| crystal | case | theory | remark | q_Si (IAO, ground state) [e] |
|---|---|---|---|---|
| Si(001)–SiO<sub>2</sub> interface | Si atom (bonded to 1 F at 1.61 Å and 3 Si at 2.34 to 2.42 Å; bonded to the added F; 0.7 Å into the Si from the interface) at a Si dangling bond (backed by three Si, a model of the Pb1 centre) with added F (charge 0; at the interface) in a stack | HSE | one small model of the interface | 0.54 |